Simulation summary

Q: What does DFT-HSE06 give for a (10-11)-oriented Al₃Co₂ surface (R-3m) (9.4 Å thick)?
A: The near-Fermi-level density of states (DOS, window half-width ≈ 0.2 eV) is 0.227 states/eV per atom, the DOS spin polarization near E_F is 4.61 % and the largest atomic spin magnetic moment is 1.887 Bohr magnetons.

Task: estimate the DFT-HSE06 result for Ca8Rh (Fm-3m) (remark: doubtful: it includes the strain energy of another functional's geometry).
Answer: E_form -0.2 eV per atom

Q: What does vdW-DF-cx give for a neutral Ta vacancy in FeTa2O6 (C2/m) (36-atom cell)?
A: The theoretical largest energy gap near the Fermi level is 0.507 eV and the theoretical highest occupied to lowest unoccupied eigenvalue gap is 0.507 eV.

Q: What does DFT-HSE06 give for molybdenum-site gold (Au_Mo) in Al₅Mo (R-3c) (1-in-8 replacement)?
A: The near-Fermi-level density of states (DOS, window half-width ≈ 0.4 eV) is 0.253 states/eV per atom.

Task: estimate the r2SCAN+SOC result for a (100)-oriented B₂Ta₂W surface (P4/mbm) (9.1 Å thick).
Answer: surface energy per unit area 3.9 J m⁻²

Q: What does rVV10 give for sulfur-site phosphorus (P_S) (site 4 of 4) in S₄Sn₃Te₄V (P3m1) (1-in-12 replacement)?
A: The a-axis length is 3.826 Å, the c-axis lattice parameter is 25.31 Å, the average nearest-neighbor distance at the 3-coordinate dopant site is 2.655 Å and the change in cell volume per atom is -1.043 %.

Q: What does r2SCAN+D3(BJ)-ATM give for a neutral native calcium interstitial (Caᵢ) in CaCs₂H₄ (I4/mmm) (35-site supercell, all Δμ = 0 relative to the elemental phases) (remark: doubtful: it includes the strain energy of another functional's geometry)?
A: The defect formation energy is 2.6 eV.

Task: estimate the mBEEF result for a (001)-oriented AuPd₈Zn₂ surface (C2/m) (11.8 Å thick) (remark: doubtful: it includes the strain energy of another functional's geometry).
Answer: surface energy per unit area 1.5 J m⁻²

Q: What does DFT-r2SCAN give for BC₇K₈ (P1) (middle dopant pair)?
A: The net spin magnetic moment per cell is 2 Bohr magnetons, the largest atomic spin magnetic moment is 0.170 Bohr magnetons and the defect pairing energy (negative when pairing is favourable) is -0.005 eV.

Task: estimate the r2SCAN+D3(BJ) result for selenium-site arsenic (As_Se) (site 5 of 6) in ordered Ga₀.₈₇₅Al₀.₁₂₅Te₀.₂₅Se₀.₇₅ (P3m1) (1-in-18 replacement).
Answer: a-axis length 3.846 Å, c-axis lattice parameter 32.16 Å, average nearest-neighbor distance at the 3-coordinate dopant site 2.412 Å and change in cell volume per atom -0.904 %

Q: What does vdW-DF-cx give for a neutral vacant palladium site (Va_Pd) (site 5 of 5) in AgHfPd₁₄ (P4/mmm) (32-site supercell, all Δμ = 0 relative to the elemental phases) (remark: doubtful: it includes the strain energy of another functional's geometry)?
A: The defect formation energy is 1.8 eV.

Task: estimate the DFT (LDA) result for a neutral vacant yttrium site (Va_Y) (next to 3 Si and 3 Te) in SbSi₂Te₃Y₆ (P-1) (36-atom supercell).
Answer: near-Fermi-level density of states (DOS, window half-width ≈ 0.4 eV) 0.303 states/eV per atom

Q: What does DFT-r2SCAN give for a (11-20)-oriented BaF₆Si surface (R-3m) (10.8 Å thick)?
A: The E_vac − E_CBM is 1.0 eV.

Task: estimate the DFT-PBEsol result for Ag2Zn4AlGaSe8 (Amm2).
Answer: electron effective mass 0.08 m₀

Task: estimate the DFT-r2SCAN result for a (100)-oriented Co₂NiW surface (I4/mmm) (7.2 Å thick).
Answer: near-Fermi-level density of states (DOS, window half-width ≈ 0.2 eV) 1.375 states/eV per atom

Task: estimate the BEEF-vdW result for a (10-11)-oriented Al₂CeGe₂ surface (P-3m1) (9.7 Å thick).
Answer: magnetic moment per atom 0.2 μB/atom

Q: What does DFT-HSE06 give for a (001) slab of GeO₂ (about 10 Å thick, with tellurium in place of the outermost oxygen)?
A: The E_vac − E_CBM is 3.7 eV.

Task: estimate the r2SCAN+SOC result for a sheet of Nb3Se2 (remark: doubtful).
Answer: near-Fermi-level density of states (DOS, window half-width ≈ 0.4 eV) 0.415 states/eV per atom

Q: What does HSE12 give for Nb4ZnSi (P4/mcc)?
A: The near-Fermi-level density of states (DOS, window half-width ≈ 0.4 eV) is 0.480 states/eV per atom.

Q: What does DFT-PBEsol give for In₂Mg₅Rh (Amm2)?
A: The near-Fermi-level density of states (DOS, window half-width ≈ 0.4 eV) is 0.314 states/eV per atom and the energy relative to the composition-weighted average of Rh₃In and Mg₃In in their P63/mmc forms is -91.90 meV/atom.

Q: What does MS-PBEl give for the (101) surface of TaSn2 (I4/mcm) (4.3 Å film) (remark: doubtful: the cells may differ in a second way, such as a distortion that only some of them made, so their differences needn't come from the stated change)?
A: The vacuum work function is 4.3 eV.

Q: What does DFT-r2SCAN give for iridium-site tin (Sn_Ir) in FeIr₃ (Pm-3m) (1-in-24 replacement)?
A: The substitution energy E_sub is 0.3 eV.

Q: What does DFT-r2SCAN give for a (10-10)-oriented GeMn₂ surface (P-62m) (22.3 Å thick)?
A: The surface energy per unit area is 1.6 J m⁻².

Task: estimate the MACE-MPA-0 (machine-learned potential) result for ordered SnSe₀.₂₅Te₀.₇₅ (P2/c).
Answer: mean atomic volume 31 Å3/atom

Task: estimate the DFT-PBEsol result for the (100) surface of CaPt2AlGe (P4/nmm) (6.1 Å film) (remark: doubtful).
Answer: near-Fermi-level density of states (DOS, window half-width ≈ 0.2 eV) 0.514 states/eV per atom

Task: estimate the r2SCAN+D3(BJ) result for tellurium-site bismuth (Bi_Te) (site 4 of 5) in ordered PtS₀.₄Se₀.₆Te (P3m1) (1-in-15 replacement).
Answer: near-Fermi-level density of states (DOS, window half-width ≈ 0.4 eV) 0.292 states/eV per atom

Task: estimate the PET-MAD-S 1.6 (machine-learned potential) result for rock-salt CaSe (Fm-3m).
Answer: mean atomic volume 26 Å3/atom

Q: What does r2SCAN+D3(BJ) give for a neutral vacant sulfur site (Va_S) (site 2 of 5) in ordered GaSe₀.₃₇₅S₀.₆₂₅ (P1) (32-atom supercell)?
A: The mean outward displacement of first-shell atoms from the defect site is -0.108 Å and the maximum atomic displacement in the host lattice is 0.278 Å.

Q: What does DFT-PBEsol give for CsF₆I (R-3) (remark: doubtful)?
A: The a-axis length is 8.112 Å and the c-axis lattice parameter is 8.273 Å.

Task: estimate the DFT-PBEsol result for K3OBr (P4/mbm).
Answer: mean atomic volume 28 Å3/atom

Task: estimate the DFT-HSE06 result for a (11-20)-oriented AuBa₂BrO₂ surface (R-3m) (6.4 Å thick).
Answer: ionization potential (IP) 4.3 eV

Q: What does DFT-r2SCAN give for a neutral Xe interstitial in La8Si5As (I-4) (28-atom cell, from the pure elements)?
A: The defect formation energy is 4.0 eV.